DFT results

With LDA, we obtain for LaNi2Al3 (P6/mmm) a formation energy per atom of -0.59 eV atom⁻¹.